SrPbTi2O6 (Pmm2, orthorhombic), Sn-for-Ti substitution, 1/8 substitution; BLYP; calculated widest gap near the Fermi level: 2.312 eV; calculated gap between filled and empty levels: 2.312 eV; vs observed: Pb0.5Sr0.5TiO3 (alloy): optical gap = 3.55 eV (film)
SiO2 (P6_322, hexagonal), Ge-for-Si substitution, 1/12 substitution; r²SCAN; calculated widest gap near the Fermi level: 5.782 eV; calculated gap between filled and empty levels: 5.782 eV; vs observed: undoped SiO2 (amorphous, fused silica): band gap = 9.0 eV (298 K)
Pb3Sn2S5 (C2/m, monoclinic), Se-for-S substitution (site 1 of 3), 1/15 substitution; MS2 (remark: doubtful: the cells may differ in a second way, such as a distortion that only some of them made, so their differences needn't come from the stated change); calculated widest gap near the Fermi level: 0.569 eV; calculated gap between filled and empty levels: 0.569 eV
ordered Mg0.5Cd0.5Te (R3m, rhombohedral); PBE0; calculated widest gap near the Fermi level: 3.003 eV; calculated gap between filled and empty levels: 3.003 eV
w-BN (P63mc), neutral O interstitial, 36-atom cell; HSE; calculated widest gap near the Fermi level: 5.593 eV; calculated gap between filled and empty levels: 5.593 eV; vs observed: undoped BN (hexagonal, P63/mmc): band gap = 5.9 eV
Si, substitutional Al dopant, 1.85% Al doping; r²SCAN; calculated widest gap near the Fermi level: 0.676 eV; calculated gap between filled and empty levels: 0.000 eV; vs observed: undoped Si (diamond structure, Fd-3m): band gap = 1.1 eV (0 K)
GeSb2Te4, neutral Sb vacancy (site 2 of 2) in a sheet, 28-atom cell; GGA-PBE (remark: doubtful: the moment doesn't fit the electron count, so bands are partly filled on this k-mesh); calculated widest gap near the Fermi level: 0.572 eV; calculated gap between filled and empty levels: 0.000 eV
SbVC2 (R3m, rhombohedral); GGA-PBEsol; calculated widest gap near the Fermi level: 0.455 eV; calculated gap between filled and empty levels: 0.455 eV
ordered Ge0.1Si0.9 (R3m, rhombohedral), neutral Ge antisite on the Si site (site 7 of 9), supercell of 40 atoms; LDA; calculated widest gap near the Fermi level: 0.431 eV; calculated gap between filled and empty levels: 0.431 eV
kyawthuite (BiSbO4) (C2/c), neutral Sb-on-Bi antisite, 36-atom cell; r²SCAN; calculated widest gap near the Fermi level: 3.078 eV; calculated gap between filled and empty levels: 3.078 eV
ordered Sc0.5Al0.5N (Cm, monoclinic), Pb-for-Al substitution (site 3 of 3), 1/9 substitution; WC; calculated widest gap near the Fermi level: 0.887 eV; calculated gap between filled and empty levels: 0.000 eV
PbCdSeTe (R3m, rhombohedral), neutral Pb monovacancy, 28-atom supercell, +3% in-plane biaxial strain, (0001)-oriented in the ordered crystal's frame; r²SCAN; calculated widest gap near the Fermi level: 0.824 eV; calculated gap between filled and empty levels: 0.000 eV